Crystal & Symmetry & System & Theory & Result \\
\hline
Ba2SnOF6 & Cc & electrons & HSE06+SOC & Seebeck coefficient S at T = 300 K and doping concentration 1e+18 cm⁻³ -441 μV K⁻¹; Seebeck coefficient S at T = 300 K and doping concentration 1e+19 cm⁻³ -247 μV K⁻¹; Seebeck coefficient S at T = 300 K and doping concentration 1e+20 cm⁻³ -89 μV K⁻¹; Seebeck coefficient S at T = 300 K and doping concentration 1e+21 cm⁻³ -23 μV K⁻¹ \\
Ba2ZnBiAs & P21/m & - & r2SCAN+rVV10 & one-dimensional rms displacement of Ba atoms at 298 K 0.124 Å; one-dimensional rms displacement of Zn atoms at 298 K 0.127 Å; one-dimensional rms displacement of Bi atoms at 298 K 0.120 Å; one-dimensional rms displacement of As atoms at 298 K 0.116 Å \\